At the harmonic free energies on optB88-vdW//rev-vdW-DF2 level, an adlayer of atomic I on Pt(111) (1.29 nm² cell) (remark: rough, and ignores reactions; a lower bound, as no denser layer was counted) shows a θeq(200 °C, 10 Pa I2) of 7.0 per nm².